crystal; symmetry; system; method; remark; result
a-GaZnO (Ga:Zn = 1:1); -; "O atom (bonded to 1 Ga and 2 Zn; 3.05 Å from the defect) at an O vacancy holding one H (charge -1; as H on metal; the missing O was bonded to 2 Ga and 2 Zn; nearest metals Ga at 1.3 Å, Zn at 1.8 Å, Zn at 2.1 Å, Zn at 3.2 Å and Zn at 3.4 Å)"; r²SCAN; "not checked against measurements; a learned potential made the glass; metals trap two of the electrons, and in HSE06 such forms are almost never as stable as charge +1; without the cell's charged background, about 0.2 eV higher per unit of positive charge; with the core hole its sign may differ"; "initial-state O 1s core-level shift (CLS) from the mean O binding energy in the defect-free film -0.49 eV; O 1s binding energy shift in the initial-state approximation, relative to the same atom without the defect -0.01 eV"
gas-phase dissociative ionization e⁻ + MgMeCl → MgCl + CH3⁺ + 2 e⁻; -; -; ωB97M-V//ωB97X-D3(BJ); not checked against measurements; thermodynamic energy threshold E_thr at 0 K 12.56 eV
gas-phase reaction SnMe3(OAc) → SnMe3 + OAc; -; -; ωB97M(2)//PBE0-D3(BJ); not checked against measurements; bond-breaking enthalpy at 298 K 410.1 kJ mol⁻¹
polar orthorhombic (Pca21) HfO2 with Ti on 6.25% of the cation sites; -; (111) film at +3% biaxial strain, one quasi-random Hf30Ti2O64 cell; HSE06 on r²SCAN+rVV10 geometries; not checked against measurements; theoretical band gap Eg (counting any defect levels) 4.71 eV
vacancy-compensated Er-doped HfO2 in the antipolar Pbca structure, 6.25% Er on cation sites, 1.56% V_O on O sites; -; no applied stress, one SQS realization with cell contents Hf30Er2O63; r²SCAN+rVV10; -; "effective coordination of Er atoms 6.9; mean Er bond length 2.274 angstrom; effective coordination of Hf atoms 6.7; mean Hf bond length 2.127 angstrom; effective coordination of O atoms 3.4; mean O bond length 2.132 angstrom"
lithium niobate; R3c; LiNbO3-type, uniaxial tension along [10-11], other stress components relaxed; HSE06 on r²SCAN geometries; "the same calculation in r2SCAN missed its lab check; the structure may change to another form before the highest stress; in r2SCAN an instability sets in before the peak"; ideal strength in tension, estimated at the strain where the r2SCAN stress peaks 10.7 GPa
adsorbed WO2(C2H5)Cl on W(110); -; -; rev-vdW-DF2; "this method missed its lab check; some starts fell apart, so it may be short-lived"; formation energy referenced to solid W and gas-phase CH4, HCl, H2O and H2 -2.65 eV
low-density a-InGaZnO4 model with ρ = 5.53 g·cm⁻³; -; "O atom (bonded to 1 In, 1 Ga and 1 Zn; 3.25 Å from the defect) at an O vacancy (charge 0; the missing O was bonded to 1 Ga and 2 Zn; nearest metals Zn at 1.7 Å, Ga at 1.9 Å, Zn at 2.5 Å, Zn at 3.3 Å and Ga at 3.8 Å)"; r²SCAN; "not checked against measurements; a learned potential made the glass; it may ionize in a larger cell; with the core hole its sign may differ"; "initial-state O 1s core-level shift (CLS) from the mean O binding energy in the defect-free film -0.67 eV; O 1s binding energy shift in the initial-state approximation, relative to the same atom without the defect -0.20 eV"
thermal ALD of Ir on Ir(211) using sequential exposures to Ir(acac)(CO)2, O3 and H2; -; doses: 10 Pa for 2 s then 100 Pa for 10 s then 100 Pa for 10 s, with 5 s purges, acac: acetylacetonate; a mean-field microkinetic model on rev-vdW-DF2 (worse than guessing on published processes); "this model missed its lab check; every site acts as a step edge in the model; the precursor already loosens a ligand as it lands; the model has no sink for the precursor's carbon, so any that stays limits growth; self-limited growth"; "net Ir gain per ALD cycle at a substrate temperature of 200 °C 3.5 atoms/nm²; net Ir gain per ALD cycle at a substrate temperature of 300 °C 4.3 atoms/nm²"
zinc-blende boron phosphide; -; Sb dopant on a B site, charge state 0, 1×10²⁰ defects per cm³; r²SCAN + T-matrix and Boltzmann transport; "this method missed its lab check; rough, as its electronic state depends on the k-points"; "⟨τph-def⁻¹⟩ at 1.5 THz 1.7 ns⁻¹; ⟨τph-def⁻¹⟩ at 2 THz 30 ns⁻¹; ⟨τph-def⁻¹⟩ at 3 THz 100 ns⁻¹; ⟨τph-def⁻¹⟩ at 4 THz 29 ns⁻¹; ⟨τph-def⁻¹⟩ at 6 THz 71 ns⁻¹; ⟨τph-def⁻¹⟩ at 8 THz 120 ns⁻¹"
clean RuAl(110) surface; -; I atom (bonded to H, and to 2 Ru of the surface) of intact adsorbed HI, surface concentration Γ = 1.00 nm⁻²; r²SCAN on r²SCAN+rVV10 geometries; at best metastable, as a reacted form is lower; "ground-state q_Bader(I) 0.15 e; Bader charge of I with the core hole (hole charge included) 0.21 e; extra electrons in the adsorbate's Bader volumes with the core hole relative to the ground state (overestimate of charge transfer) 0.90"
cubic gallium arsenide; -; Se dopant on an As site, 1E20 defects/cc, defect charge +1, free-carrier scattering off; PBEsol (partly with r²SCAN force constants) + T-matrix and Boltzmann transport; "the same calculation in r2SCAN missed its lab check on dopants that give free carriers; the defect's scattering is probably a little low"; lattice thermal conductivity at 300 K with defect scattering from force-constant changes only 32.8 W m-1 K-1